Crystal; System; Functional; Remark; Result
the reaction SiI3OC(CH3)(CHC(CH3)(O))* → acac* + SiI3* on Ru/Si-terminated CsCl-type RuSi(110); acac: acetylacetonate; harmonic transition-state theory on RPBE//rev-vdW-DF2; "it probably has a faster way to split; only an estimate, as no saddle converged"; "base-10 logarithm of the per-site reverse rate constant in s⁻¹ at 300 °C and unit coverages -6.7; reactive sticking coefficient at 300 °C (log10) -21.7"
amorphous TiO2 with 4.1 OH per nm²; "reaction [C4H12NSi]* + Ru(tmm)(CO)3 → [C4H12NSi]Ru(tmm)(CO)2* + CO (Ru(tmm)(CO)3 = tricarbonyl(trimethylenemethane)ruthenium) at a full inhibitor layer of bis(dimethylamino)dimethylsilane (bound by SiMe2(NMe2)2 + H* → SiC4H12N* + C2H7N; 2.0 per nm²), less one molecule per cell,, 1.46 nm² cell, gas at 10 Pa"; transition-state theory on HSE06-D3(BJ)//r2SCAN+rVV10; "not checked against measurements; an unconfirmed saddle; one patch of a glass that a learned potential made; with estimated vibrations"; "log10(r_net / s⁻¹) per site at 150 °C, competing reactions neglected -18.0; log10(r_net / s⁻¹) per site at 250 °C, competing reactions neglected -14.7; log10(r_net / s⁻¹) per site at 350 °C, competing reactions neglected -12.5"